DFT results

At the ωB97X-D3(BJ) level, gaseous V(NMe2)2 (name: bis(dimethylamido)vanadium) shows a distance from the vanadium centre to a ligand nitrogen atom of 1.877 Å and a N–V–N angle of 141 degrees.
At the ωB97X-D3(BJ) level, gaseous V(NEtMe)2⁻ (quintet, anion of: bis(ethylmethylamido)vanadium) shows a distance from the vanadium centre to a ligand nitrogen atom of 1.986 Å and a N–V–N angle of 128 degrees.
According to ωB97X-D3(BJ), gaseous V(NMe2)3⁻ (quartet, anion of: tris(dimethylamido)vanadium) has a distance from the vanadium centre to a ligand nitrogen atom of 1.980 Å and a N–V–N angle of 120 degrees.